Simulation summary

Ta3BC2 in #139; r²SCAN; B-site V_zz: -0.09 ×10²¹ V/m²; asymmetry parameter of the electric field gradient at B: 0.00; B quadrupolar coupling constant C_Q (absolute value): 0.092 MHz; highest nuclear quadrupole resonance frequency of boron: 0.046 MHz; C-site V_zz: 0.19 ×10²¹ V/m²; asymmetry parameter of the electric field gradient at C: 0.00
Ba6Au5Bi in #71; r²SCAN; V/N: 33.3 Å3/atom
perovskite KCuF3 in #140; r²SCAN+U; E_f: -2.42 eV atom⁻¹
CsRbOsF6 in #149; r²SCAN; absolute local spin moment on Os including SOC: 0.96 μB; total spin moment M_spin with spin–orbit coupling (SOC): 1.88 μB per formula unit
Cu2C3N3H5I2 in #2; r²SCAN+rVV10; energy separation ΔE to the next valence band: 0.06 eV
Cu(H2PO2)2 in #14; r²SCAN+rVV10; magnetization: 0.10 T
MgTeO4 in P2/c; r²SCAN; stiffness matrix element C44: 90.3 GPa; stiffness matrix element C55: 88.4 GPa; stiffness matrix element C66: 93.3 GPa; stiffness matrix element C15: 24.2 GPa; stiffness matrix element C25: 6.7 GPa; stiffness matrix element C35: 37.2 GPa
Nb4VRu in #123; r²SCAN; E_f: -0.13 eV atom⁻¹
Sc4AuCBi in #63; r²SCAN; DOS at the Fermi level (SOC included): 0.48 per eV per atom
Gd3Si6N11 in #100; r²SCAN; magnetization: 0.34 T
Tl3Bi2CrSe6 in #12; r²SCAN+rVV10; E_f: -0.55 eV atom⁻¹
Ca3MgO in Pm-3m; r²SCAN; unscreened intraband plasma energy: 3.87 eV; lowest plasmon frequency: 1.35 eV; spectral width of the transmission window above the plasmon: 0.00 eV; solar absorptance of an opaque sample: 53 %; T_lum (film thickness 10 nm): 42 %; avg. Im ε_inter for λ from 800 to 2500 nm: 3.5